DFT results

Crystal; Symmetry; System; Functional; Remark; Carbon-13 contact hyperfine coupling [MHz]; b(¹³C) (where A∥ = a + 2b) [MHz]; N↑ − N↓ in the atom's Voronoi cell [electrons]
4H-SiC; P63mc; Fe on Si's site, 4H polytype, charge -2, spin 2, on the hexagonal site of Si, about Cs symmetry, nucleus: C with 3 Si at 1.82 to 1.83 Å and 1 Fe at 2.04 Å, 2.04 Å from the atom with the most spin; DD-PBE0 on HSE06 geometries; sensitive to the k-mesh; -2.87; 1.80; 0.066